Within r²SCAN+rVV10, antipolar orthorhombic (Pbca) ZrO₂ doped with 12.5 cat.% Sc, charge-compensated by oxygen vacancies on 3.12% of the O sites (epitaxially strained to the (111) plane of the polar phase at 0% biaxial strain, in its own lowest-energy orientation, single Zr₂₈Sc₄O₆₂ SQS) is found to have an effective coordination number (ECN) of Sc of 6.4, a d_mean(Sc), bond length of 2.140 Å, an effective coordination number (ECN) of Zr of 6.6, a d_mean(Zr), bond length of 2.141 Å, an effective coordination number (ECN) of O of 3.4 and a d_mean(O), bond length of 2.141 Å. polar orthorhombic (Pca21) ZrO2 with Sc on 6.25% of the cation sites and H on 3.12% of the anion sites (stress-free, one quasi-random Zr30Sc2O62H2 cell) was studied in r²SCAN+rVV10, where its effective coordination number (ECN) of Sc equals 6.9, its d_mean(Sc), bond length equals 2.154 Å, its effective coordination number (ECN) of Zr equals 6.7, its d_mean(Zr), bond length equals 2.144 Å, its effective coordination number (ECN) of O equals 3.4 and its d_mean(O), bond length equals 2.142 Å. Within r²SCAN+rVV10, Sc,V-codoped polar orthorhombic HfO₂ (Pca2₁) with 9.38% Sc and 9.38% V on the cation sites (stress-free, Hf₂₆Sc₃V₃O₆₄ SQS supercell, one configuration) is found to have an effective coordination number (ECN) of Sc of 6.3, a d_mean(Sc), bond length of 2.139 Å, an effective coordination number (ECN) of Hf of 6.6, a d_mean(Hf), bond length of 2.120 Å, an effective coordination number (ECN) of V of 4.5 and a d_mean(V), bond length of 1.821 Å.